Sb2AsS2 in C2/m, No. 12, (20-1) surface by DFT (r2SCAN) → γ_surf 0.1 J m⁻²
InGaP2S8 in P222, (012) surface by r²SCAN+rVV10 (remark: perhaps lowered by a distortion) → γ_surf 0.2 J m⁻²
CsNdCdTe3 in Cmcm, No. 63, (041) surface by r²SCAN+rVV10 → γ_surf 0.4 J m⁻²
NbW4 in C2/m, (111) surface by DFT (r2SCAN) → γ_surf 3.3 J m⁻²
ZrCu5 in F-43m, No. 216, (331) surface by DFT (r2SCAN) → γ_surf 1.9 J m⁻²
CdGeN2 in Pna21, (110) surface by DFT (r2SCAN) → γ_surf 1.5 J m⁻²
Pd5Al6 in P-3m1, No. 164, (01-14) surface by DFT (r2SCAN) → γ_surf 1.4 J m⁻²
SrCaSn in Pnma, No. 62, (001) surface by DFT (r2SCAN) → γ_surf 0.7 J m⁻²
BiIn3Te2 in I4/mmm, No. 139, (110) surface by r²SCAN+rVV10 → γ_surf 0.4 J m⁻²
LuMoO4 in P-1, No. 2, (11-1) surface by DFT (r2SCAN) → γ_surf 1.0 J m⁻²
Ag2HgGeS4 in Pc, No. 7, (032) surface by DFT (r2SCAN) (remark: perhaps lowered by a distortion) → γ_surf 0.3 J m⁻²
BaRh2 in Fd-3m, No. 227, (331) surface by DFT (r2SCAN) → γ_surf 0.9 J m⁻²
Sc6FeAs2 in P-62m, No. 189, (21-30) surface by r²SCAN+rVV10 → γ_surf 1.3 J m⁻²
Th3In2C in P4_132, No. 213, (111) surface by DFT (r2SCAN) → γ_surf 1.0 J m⁻²
potassium orthonitrate in Pnma, No. 62, (011) surface by DFT (r2SCAN) → γ_surf 0.3 J m⁻²
ZrSnO4 in Cmmm, No. 65, (010) surface by r²SCAN+rVV10 → γ_surf 1.5 J m⁻²
HfFeAl in Amm2, (001) surface by DFT (r2SCAN) → γ_surf 2.2 J m⁻²
Y4IrCd in F-43m, No. 216, (100) surface by DFT (r2SCAN) → γ_surf 1.2 J m⁻²
AgV2O6 in P-1, (11-1) surface by DFT (r2SCAN) → γ_surf 0.5 J m⁻²
Hf3SnC in Cmcm, No. 63, (021) surface by DFT (r2SCAN) → γ_surf 2.0 J m⁻²
Mg7Pt2Au2 in I4/mmm, No. 139, (001) surface by DFT (r2SCAN) → γ_surf 0.8 J m⁻²
Ca4SiO6 in R-3c, No. 167, (01-12) surface by DFT (r2SCAN) → γ_surf 1.1 J m⁻²
ordered LiMg0.25Hg0.75 in Immm, No. 71, (101) surface by DFT (r2SCAN) → γ_surf 0.7 J m⁻²
Tb5AsSe5 in C2/m, No. 12, (20-1) surface by r²SCAN+rVV10 → γ_surf 0.8 J m⁻²
GaSiTe3 in P-31m, (10-10) surface by r²SCAN+rVV10 → γ_surf 0.3 J m⁻²
Th4OsBi3 in P2/c, No. 13, (10-1) surface by r²SCAN+rVV10 → γ_surf 0.9 J m⁻²
Nb4NiGe in I422, (321) surface, no spin by DFT (r2SCAN) → γ_surf 2.5 J m⁻²
MgCdZn2Se4 in I-42m, (102) surface by DFT (r2SCAN) → γ_surf 0.4 J m⁻²
scandium hydroxide in R-3, No. 148, (11-20) surface by DFT (r2SCAN) → γ_surf 0.8 J m⁻²
Hf3GeO8 in I-42m, No. 121, (110) surface by DFT (r2SCAN) → γ_surf 1.6 J m⁻²
Sc2SiTe in R-3m, No. 166, (10-17) surface by DFT (r2SCAN) → γ_surf 0.8 J m⁻²
Sr4HfTi3O12 in Cmmm, (021) surface by r²SCAN+rVV10 → γ_surf 1.6 J m⁻²